Computed values

compound & space group & system & functional & remark & surface energy [J/m²] \\
\hline
Mg2Sc6O & Fm-3m & (111) surface, 20.8 Å film & MACE-MPA-0 (machine-learned potential) & - & 1.20 \\
Zr2CrN3 & Immm & (010) surface, 4.5 Å film & HISS & doubtful: it includes the strain energy of another functional's geometry & 1.08 \\
cubic PdAgZn$_{2}$ (110) surface & Fm-3m & 4.3 Å thick film & r2SCAN+D3(BJ) & - & 1.39 \\
monoclinic HgZn$_{4}$S$_{3}$Te$_{2}$ (010) surface & Cm & 8.1 Å thick film & PBEsol & - & 0.30 \\
Hf3Co2Au3 & P-62m & (10-10) surface, 18.0 Å film & r²SCAN & - & 2.39 \\
tetragonal BeSiSb$_{2}$ (110) surface & I-42d & 12.3 Å thick film & LDA & doubtful: it includes the strain energy of another functional's geometry & 0.92 \\
tetragonal Zr$_{4}$AuGe (101) surface & P4/mcc & 6.3 Å thick film & SCAN+rVV10 & doubtful: it includes the strain energy of another functional's geometry & 1.98 \\
tetragonal Sc$_{3}$Pt$_{2}$In (101) surface & P4/mmm & 12.6 Å thick film & HSE06 & doubtful: it includes the strain energy of another functional's geometry & 1.47 \\
tetragonal MgLaZn$_{2}$In (100) surface & I-4m2 & 6.6 Å thick film & HSE12+SOC & doubtful: it includes the strain energy of another functional's geometry & 1.11 \\
trigonal Ti$_{2}$C (10-10) surface & P-3m1 & 10.5 Å thick film & r²SCAN & - & 2.70 \\
rhombohedral Ti$_{3}$CoS$_{6}$ (11-20) surface & R-3 & 5.7 Å thick film & SevenNet-0 (machine-learned potential) & - & 0.50 \\
monoclinic NaLiZnSe₂ & C2/m & (110) face, 3.8 Å slab & HSE06 & - & 0.30 \\
tetragonal ZrCoCu$_{2}$ (100) surface & I4/mmm & 3.6 Å thick film & EAM (force field) & - & 2.25 \\
tetragonal Th$_{2}$NBiO (100) surface & I-4m2 & 6.1 Å thick film & PBEsol & - & 1.35 \\
TbNi2Ge2 & I4/mmm & (100) surface, 8.0 Å film & CHGNet 0.3.0 (machine-learned potential) & - & 0.89 \\
W2Pt3Pd & Pmm2 & (110) surface, 9.0 Å film & r²SCAN & - & 2.15 \\
Ag5Al4 & I4/mmm & (110) surface, 12.3 Å film & PBEsol & - & 1.06 \\
tetragonal V$_{2}$MoO$_{6}$ (100) surface & P4$_{2}$/mnm & 9.3 Å thick film & PBEsol & - & 0.87 \\
orthorhombic ZrTi$_{2}$SiO$_{8}$ (010) surface & Cmmm & 9.7 Å thick film & HSE06 & - & 0.77 \\
monoclinic GeO$_{2}$ (110) surface & C2/m & 11.3 Å thick film & HISS & doubtful: it includes the strain energy of another functional's geometry & 1.92 \\
orthorhombic Ti$_{2}$Sn (001) surface & Cmcm & 4.4 Å thick film & r2SCAN+D3(BJ) & - & 1.97 \\
rhombohedral GeSi$_{3}$C (11-20) surface & R-3m & 7.2 Å thick film & HISS & doubtful: it includes the strain energy of another functional's geometry & 1.36 \\
tetragonal ordered ZrIn$_{0.5}$Al$_{0.5}$ (110) surface & P4/mmm & 6.5 Å thick film & PBEsol & - & 1.56 \\
Y3Au2Ga & P4/mmm & (110) surface, 5.0 Å film & r2SCAN+SOC & doubtful: it includes the strain energy of another functional's geometry & 1.11 \\